DFT results

MnGa [Cmcm] by PBEsol -> net magnetization 1.23 μB per atom
Sc3NiAl5 [P-62m], using the La3NiAl5 cell parameters by HSE06 -> density of states within about 0.2 eV of the Fermi energy 0.328 states/eV per atom
HfPt5 [Cmmm] by r²SCAN -> heat of formation -0.79 eV/atom
Ba2CoSbO6 [Fm-3m] by r²SCAN (remark: not the ground state; doubtful: the run may have ended in a false, metastable or unconverged electronic or spin state; without LO-TO splitting) -> highest-frequency Γ mode without LO–TO splitting 573 cm⁻¹
CdHgO2 [Pmmn] by HSE06+D3(BJ) -> computed band gap 0.00 eV
SrPb4S5 [Immm] by PBEsol -> incompressibility 59 GPa
Cd5S3Te2 [I-4m2], uniaxially strained by -2.25% along [001], zero transverse strain by PBEsol -> computed band gap 0.53 eV; vs measured: CdS0.6Te0.4 (alloy): optical gap = 1.54 eV (film, direct allowed transition, Tauc plot)
CaMgS2 [P4/mmm] by PBEsol -> heat of formation -1.80 eV/atom